Calculated properties

| Compound | System | Theory | Remark | Result |
|---|---|---|---|---|
| free-standing (100) slab of polar orthorhombic (Pca21) ZrO₂ with 6 cation layers | polar axis c, 1×2 cell, bare, doped with 1 Ti for Zr per 51 Å² cell, dopants in the second cation layer | r2SCAN+rVV10 | not checked against measurements; the doped film is only metastable | mean effective coordination number of Ti 4.1; mean bond length of Ti 1.873 Å; mean Bader charge of Ti 2.29 e; mean change in the bond vectors far from the dopants 0.03 Å |
| O vacancy with added F near the interface of Al2O3 on GaN(0001) | amorphous Al₂O₃ on GaN(0001) (Ga face), interface no. 1, 0.8 Å from the interface into the Al₂O₃ | HSE06 | one site in one model; a lower structure may be missing; not checked against measurements | binding energy (positive if bound) relative to interstitial F 5.2 Å into the amorphous Al2O3 (Fermi level at the VBM of GaN) 2.13 eV; binding energy (positive if bound) relative to interstitial F 5.2 Å into the amorphous Al2O3 (Fermi level at mid-gap of GaN) 2.13 eV |
| gas-phase dissociative electron attachment e⁻ + CH2(SiMe3)2 → CH2SiMe3 + SiMe3⁻ | parent molecule: bis(trimethylsilyl)methane | CCSD(T)//ωB97X-D3(BJ) | not checked against measurements | thermochemical threshold energy at 0 K 3.04 eV |
| bare Ru(0001) | reaction C6H17N2Si* + NH3 → SiMe2(NMe2)2 + NH2* at a full inhibitor layer of bis(dimethylamino)dimethylsilane (bound by SiMe2(NMe2)2 → SiC6H17N2* + ½ H2; 1.9 per nm²), 1.57 nm² cell, gas at 10 Pa | transition-state theory on r2SCAN+rVV10 | this method missed its lab check on layers' densities and losses; the reference surface relaxed to a lower form | log10 of the rate constant of desorption of the gaseous product in s⁻¹ (250 °C) 10.2; log10 of the reaction probability per collision (250 °C) -8.5 |